DFT results

Calculations on pseudomorphic Ir on Os(0001) with r²SCAN+rVV10 yield a biaxial misfit strain (positive if stretched) (against its own fcc (111)) of 0.7 %.

With r²SCAN+rVV10, we obtain for pseudomorphic Pd/Rh(111) a biaxial misfit strain (positive if stretched) (against its own fcc (111)) of -2.6 %.

Calculations on pseudomorphic Mo/Ir(100) with r²SCAN+rVV10 yield a biaxial misfit strain (positive if stretched) (against its own bcc (100)) of -13.8 % and a biaxial misfit strain (positive if stretched) (against fcc (100) at the same volume per atom) of -3.2 %.

Calculations on pseudomorphic Cu/Ag(110) with r²SCAN+rVV10 yield a biaxial misfit strain (positive if stretched) (against its own fcc (110)) of 14.5 %.

With r²SCAN+rVV10, we obtain for pseudomorphic Ta on bare TiC(100) a biaxial misfit strain (positive if stretched) (against its own bcc (100)) of -7.3 % and a biaxial misfit strain (positive if stretched) (against fcc (100) at the same volume per atom) of 4.1 %.

With r²SCAN+rVV10, we obtain for pseudomorphic Ta/Al(110) a biaxial misfit strain (positive if stretched) (against fcc (110) at the same volume per atom) of -3.9 %.

With r²SCAN+rVV10, we obtain for pseudomorphic molybdenum on a bare TiC (100) surface a biaxial misfit strain (positive if stretched) (against its own bcc (100)) of -2.8 %.

Calculations on pseudomorphic Ti/Ir(110) with r²SCAN+rVV10 yield a biaxial misfit strain (positive if stretched) (against fcc (110) at the same volume per atom) of -6.4 %.

With r²SCAN+rVV10, we obtain for pseudomorphic Al on bare ZrN(100) a biaxial misfit strain (positive if stretched) (against its own fcc (100)) of 14.7 % and a biaxial misfit strain (positive if stretched) (against bcc (100) at the same volume per atom) of 2.2 %.

Calculations on pseudomorphic Ti/Pd(110) with r²SCAN+rVV10 yield a biaxial misfit strain (positive if stretched) (against fcc (110) at the same volume per atom) of -5.0 %.

Calculations on pseudomorphic Pd/Os(0001) with r²SCAN+rVV10 yield a biaxial misfit strain (positive if stretched) (against its own fcc (111)) of -0.7 %.

Calculations on pseudomorphic Cu on Fe(100) with r²SCAN+rVV10 yield a biaxial misfit strain (positive if stretched) (against its own fcc (100)) of 13.4 % and a biaxial misfit strain (positive if stretched) (against bcc (100) at the same volume per atom) of 1.0 %.

Calculations on pseudomorphic Mo/Rh(110) with r²SCAN+rVV10 yield a biaxial misfit strain (positive if stretched) (against fcc (110) at the same volume per atom) of -4.3 %.

Calculations on pseudomorphic Co on Ni(111) with r²SCAN+rVV10 yield a biaxial misfit strain (positive if stretched) (against its own hcp (0001)) of -0.5 %.

Calculations on pseudomorphic Re/Al(111) with r²SCAN+rVV10 yield a biaxial misfit strain (positive if stretched) (against its own hcp (0001)) of 2.5 %.

With r²SCAN+rVV10, we obtain for pseudomorphic Ni/Re(0001) a biaxial misfit strain (positive if stretched) (against its own fcc (111)) of 12.3 %.